formula & space group & functional & magnetic moment [μB per atom] \\
\hline
LaIrI & P4/nmm & r2SCAN meta-GGA & 0.00 \\